Computed values

| Crystal | Symmetry | System | Method | Remark | Result |
|---|---|---|---|---|---|
| CdZnGeO4 | Pmma | - | MACE-MPA-0 (machine-learned potential) | - | ΔE$_f$ -1.50 eV/atom |
| ordered GaP$_{0.5}$As$_{0.25}$Sb$_{0.25}$ | R3m, No. 160 | - | PET-OMat-S (machine-learned potential) | - | ΔE$_f$ -0.28 eV/atom |
| SnP | I4mm | - | PET-OMAD-S (machine-learned potential) | - | ΔE$_f$ -0.07 eV/atom |
| ordered CdS$_{0.75}$Se$_{0.25}$ | P3m1, No. 156 | - | PET-OMAD-S (machine-learned potential) | - | atomic volume 25.6 Å³ per atom |
| In$_2$Ni$_4$ReMn | P4/mmm, No. 123 | - | DFT-PBE | - | atomic volume 14.1 Å³ per atom |
| ordered Hf$_{0.5}$Ti$_{0.5}$NbO$_4$ | Cmm2, No. 35 | - | DFT-PBE | - | magnetic moment 0.16 μB/atom |
| CuNi | Pm-3m, No. 221 | - | DFT-PBE | - | lattice parameter a 2.833 angstrom; crystal density 8.931 g/cm^3; mean NN distance 2.453 angstrom; shortest interatomic distance 2.453 angstrom |
| Cu$_5$Ca | P6/mmm, No. 191 | - | revPBE | - | atomic volume 15.9 Å³ per atom |
| ordered Ta$_{0.5}$Nb$_{0.5}$ | Cmme, No. 67 | (010)-oriented surface, 9.4 Å film | PW91 | doubtful: it includes the strain energy of another functional's geometry | specific surface energy 2.17 J/m^2 |
| ordered W$_{0.8}$Mo$_{0.2}$ | R-3m, No. 166 | (0001)-oriented surface, 13.7 Å film | DFT-PBEsol | - | specific surface energy 3.86 J/m^2 |
| SnSiS4 | I-4 | - | revPBE | - | atomic volume 28.4 Å³ per atom |
| NbAs | I41md | Hf substituting for Nb, 1 in 18 | DFT-PBE | doubtful: it includes the strain energy of another functional's geometry | substitution energy E$_{sub}$ -0.50 eV |